Calculated properties

formula, space group, system, theory, result, lab value
TiN, Fm-3m, on the lattice of ZrN, PBEsol, elastic constant C44 125.5 GPa; Poisson's ratio (Hill average) 0.134; longitudinal speed of sound in a polycrystal 6.679 km/s; transverse speed of sound in a polycrystal 4.343 km/s; elastic Debye temperature 619.7 K, "unstrained TiN (cubic, Fm-3m): Poisson's ratio = 0.19; unstrained TiN (rock-salt (B1), Fm-3m): Debye temperature = 636 K"
rhombohedral Li4Rh2MgPb, R3m, -, MACE-MPA-0 (machine-learned potential), elastic constant C44 16.07 GPa; Poisson's ratio (Hill average) 0.334; longitudinal speed of sound in a polycrystal 3.683 km/s; transverse speed of sound in a polycrystal 1.840 km/s; elastic Debye temperature 243.5 K, -
rhombohedral InAlO3, R32, -, MACE-MPA-0 (machine-learned potential), elastic constant C44 79.93 GPa; Poisson's ratio (Hill average) 0.299; longitudinal speed of sound in a polycrystal 7.198 km/s; transverse speed of sound in a polycrystal 3.855 km/s; elastic Debye temperature 579.1 K, -
cubic YCd3, Fm-3m, -, r²SCAN, elastic constant C44 38.45 GPa; Poisson's ratio (Hill average) 0.328; longitudinal speed of sound in a polycrystal 3.557 km/s; transverse speed of sound in a polycrystal 1.799 km/s; elastic Debye temperature 212.2 K, -
tetragonal ordered CdS0.5Se0.5, P-4m2, -, Stillinger-Weber (force field), elastic constant C44 40.61 GPa; Poisson's ratio (Hill average) 0.240; longitudinal speed of sound in a polycrystal 4.445 km/s; transverse speed of sound in a polycrystal 2.598 km/s; elastic Debye temperature 288.7 K, -
trigonal TiSiC2, P3m1, -, PET-MAD-S 1.6 (machine-learned potential), elastic constant C44 76.07 GPa; Poisson's ratio (Hill average) 0.258; longitudinal speed of sound in a polycrystal 9.545 km/s; transverse speed of sound in a polycrystal 5.453 km/s; elastic Debye temperature 795.0 K, -
trigonal CuBe2As2, P-3m1, -, MACE-MPA-0 (machine-learned potential), elastic constant C44 9.09 GPa; Poisson's ratio (Hill average) 0.404; longitudinal speed of sound in a polycrystal 4.439 km/s; transverse speed of sound in a polycrystal 1.779 km/s; elastic Debye temperature 243.8 K, -
trigonal Co5Ag6Ir, P3m1, -, PET-OMat-S (machine-learned potential), elastic constant C44 29.17 GPa; Poisson's ratio (Hill average) 0.352; longitudinal speed of sound in a polycrystal 4.236 km/s; transverse speed of sound in a polycrystal 2.024 km/s; elastic Debye temperature 276.5 K, -
tetragonal YAu4Al8, I4/mmm, -, PET-OMat-S (machine-learned potential), elastic constant C44 10.22 GPa; Poisson's ratio (Hill average) 0.379, -
2H-germanium, -, -, Tersoff (force field), elastic constant C44 53.63 GPa, -
GaNO4, P3221, -, SevenNet-l3i5 (machine-learned potential), elastic constant C44 31.51 GPa, -
NaCdP, P63mc, -, PBEsol, elastic constant C44 6.78 GPa; Poisson's ratio (Hill average) 0.287; longitudinal speed of sound in a polycrystal 3.837 km/s; transverse speed of sound in a polycrystal 2.098 km/s; elastic Debye temperature 238.1 K, -
trigonal ordered CaAl0.25Ga0.75SiH, P3m1, -, MACE-MPA-0 (machine-learned potential), elastic constant C44 42.46 GPa; Poisson's ratio (Hill average) 0.234; longitudinal speed of sound in a polycrystal 5.947 km/s; transverse speed of sound in a polycrystal 3.503 km/s; elastic Debye temperature 449.7 K, -
Nb7Fe6, R-3m, -, PET-OMat-S (machine-learned potential), elastic constant C44 52.24 GPa; Poisson's ratio (Hill average) 0.341; longitudinal speed of sound in a polycrystal 5.195 km/s; transverse speed of sound in a polycrystal 2.549 km/s; elastic Debye temperature 347.1 K, -
hexagonal Ti2WC2Si, P63mc, -, PET-MAD-S 1.6 (machine-learned potential), elastic constant C44 171.5 GPa, -
cubic rubidium, Im-3m, -, r²SCAN, elastic constant C44 1.87 GPa; Poisson's ratio (Hill average) 0.332, "C44 = 1.71 GPa (cubic, single crystal, 170 K), Poisson's ratio = 0.3 (bcc, 298 K)"
trigonal Co10NiIr, P3m1, -, PET-OMat-S (machine-learned potential), elastic constant C44 82.87 GPa; Poisson's ratio (Hill average) 0.259; longitudinal speed of sound in a polycrystal 5.452 km/s; transverse speed of sound in a polycrystal 3.107 km/s; elastic Debye temperature 458.3 K, -
rhombohedral ordered In0.25Ga0.5Al0.25Sb, R3m, -, MACE-MPA-0 (machine-learned potential), elastic constant C44 19.74 GPa; Poisson's ratio (Hill average) 0.291; Vickers hardness (empirical estimate) 3.454 GPa; longitudinal speed of sound in a polycrystal 3.905 km/s; transverse speed of sound in a polycrystal 2.120 km/s; elastic Debye temperature 223.4 K, -
tetragonal Ca2TiCrO6, P4/mmm, -, PET-OMat-S (machine-learned potential), elastic constant C44 94.31 GPa; Poisson's ratio (Hill average) 0.323; longitudinal speed of sound in a polycrystal 8.118 km/s; transverse speed of sound in a polycrystal 4.152 km/s; elastic Debye temperature 615.4 K, -
trigonal ordered Hf0.25Zr0.25Ti0.5Mo2, P3m1, -, PET-OMat-S (machine-learned potential), elastic constant C44 48.35 GPa, -
trigonal MnFe2Ni9, P-3m1, -, SevenNet-0 (machine-learned potential), elastic constant C44 50.21 GPa; Poisson's ratio (Hill average) 0.354; longitudinal speed of sound in a polycrystal 5.456 km/s; transverse speed of sound in a polycrystal 2.595 km/s; elastic Debye temperature 389.3 K, -
FePdNi2, P4/mmm, -, EAM (force field), elastic constant C44 82.18 GPa; Poisson's ratio (Hill average) 0.340; longitudinal speed of sound in a polycrystal 4.776 km/s; transverse speed of sound in a polycrystal 2.351 km/s; elastic Debye temperature 340.9 K, -
trigonal ordered HgSe0.75Te0.25, P3m1, with the lattice vectors of Cd4Se3Te, Stillinger-Weber (force field), elastic constant C44 15.71 GPa; Poisson's ratio (Hill average) 0.348; longitudinal speed of sound in a polycrystal 2.936 km/s; transverse speed of sound in a polycrystal 1.417 km/s; elastic Debye temperature 154.1 K, -
trigonal InAl2Sb3, P3m1, -, PET-MAD-S 1.6 (machine-learned potential), elastic constant C44 20.52 GPa; Poisson's ratio (Hill average) 0.288; Vickers hardness (empirical estimate) 3.576 GPa; longitudinal speed of sound in a polycrystal 4.102 km/s; transverse speed of sound in a polycrystal 2.237 km/s; elastic Debye temperature 235.9 K, -